TiMo₄Ru [C2/m] by PET-OMat-S (machine-learned potential) → lowest optical phonon at the zone centre (negative if imaginary) 122.8 cm⁻¹
Co₄Pd₃Ni₃ [P3m1] by PBEsol → lowest optical phonon at the zone centre (negative if imaginary) 37.48 cm⁻¹
hexalithium uranate (Li₆UO₆) [R-3m], (0001) biaxial strain, ε = +2% by r2SCAN → lowest optical phonon at the zone centre (negative if imaginary) 73.44 cm⁻¹, mean electronic relative permittivity 3.027, long-wavelength refractive index (mean over directions) 1.740, birefringence (extraordinary less ordinary index) -0.076
GeSb₂S₄ [I-4m2] by PET-OMAD-S (machine-learned potential) → lowest optical phonon at the zone centre (negative if imaginary) -146.1 cm⁻¹
ScSn₂TaO₆ [Fm-3m] by BEEF-vdW → lowest optical phonon at the zone centre (negative if imaginary) -168.0 cm⁻¹
LuAgSSe [C2/m] by PET-OMat-S+D3(BJ) (machine-learned potential) → lowest optical phonon at the zone centre (negative if imaginary) 48.12 cm⁻¹
Rb₂PdF₃I [Amm2] by SevenNet-l3i5 (machine-learned potential) → lowest optical phonon at the zone centre (negative if imaginary) 29.17 cm⁻¹
ordered Sn₀.₀₆₂₅Ge₀.₁₂₅Si₀.₈₁₂₅ [P-42m] by MACE-MPA-0 (machine-learned potential) → lowest optical phonon at the zone centre (negative if imaginary) 86.87 cm⁻¹
C₃H₅AuClN [P2₁/m], under an applied pressure of 1 GPa by HSE06+D3(BJ) → lowest optical phonon at the zone centre (negative if imaginary) 34.42 cm⁻¹
WCo₇ [Fm-3m] by PET-OMat-S (machine-learned potential) → lowest optical phonon at the zone centre (negative if imaginary) 92.69 cm⁻¹
SrPd₂CdAl [I-4m2] by HSE06 → lowest optical phonon at the zone centre (negative if imaginary) 70.16 cm⁻¹
PtAl₄Ga [P4/mmm] by BEEF-vdW → lowest optical phonon at the zone centre (negative if imaginary) 95.08 cm⁻¹
Co₂Ni₃Si₁₀ [Immm] by MACE-MPA-0 (machine-learned potential) → lowest optical phonon at the zone centre (negative if imaginary) 83.08 cm⁻¹
KO₂I [C2/c] by PBEsol → lowest optical phonon at the zone centre (negative if imaginary) 32.07 cm⁻¹, reflectance at 589 nm 14.75 %, refractive index at 589 nm 2.204, extinction coefficient at 589 nm 0.275, refractive index at 193 nm 2.304, extinction coefficient at 193 nm 0.749
SrVMnP₂ [I-4m2] by r2SCAN (remark: doubtful: the run may have ended in a false, metastable or unconverged electronic or spin state) → lowest optical phonon at the zone centre (negative if imaginary) -450.5 cm⁻¹
ordered Si₀.₅Ge₀.₅ [P-6m2], (10-10) biaxial strain, ε = +0.75% by HSE06 → lowest optical phonon at the zone centre (negative if imaginary) 67.82 cm⁻¹
Au₃Cu₄Si [P4/mmm] by PET-OMat-S (machine-learned potential) → lowest optical phonon at the zone centre (negative if imaginary) 34.27 cm⁻¹
C₅H₄P₂O₃Se₂ [P-1] by r2SCAN+D4 → lowest optical phonon at the zone centre (negative if imaginary) 39.29 cm⁻¹, mean electronic relative permittivity 3.661, long-wavelength refractive index (mean over directions) 1.913
V₂CoNi₃ [P4/mmm] by PET-OMat-S (machine-learned potential) → lowest optical phonon at the zone centre (negative if imaginary) 106.5 cm⁻¹
PbSi4O9 [C2] by PBEsol → lowest optical phonon at the zone centre (negative if imaginary) 56.27 cm⁻¹, mean electronic relative permittivity 3.545, long-wavelength refractive index (mean over directions) 1.883
CsHSb₂MoO₉ [P2₁/c] by PBEsol → lowest optical phonon at the zone centre (negative if imaginary) 26.03 cm⁻¹, mean electronic relative permittivity 3.573, long-wavelength refractive index (mean over directions) 1.890
C₈H₉NSe [P-1], under an applied pressure of 1 GPa by HSE06+D3(BJ) → lowest optical phonon at the zone centre (negative if imaginary) 53.60 cm⁻¹
Cs2AgBiBr6 [Fm-3m], at 4.5 GPa by PBEsol → lowest optical phonon at the zone centre (negative if imaginary) -31.05 cm⁻¹, mean electronic relative permittivity 6.122, long-wavelength refractive index (mean over directions) 2.474, birefringence (extraordinary less ordinary index) 0.000
MoW₂Al₆ [C222] by PET-MAD-S 1.6 (machine-learned potential) → lowest optical phonon at the zone centre (negative if imaginary) -106.5 cm⁻¹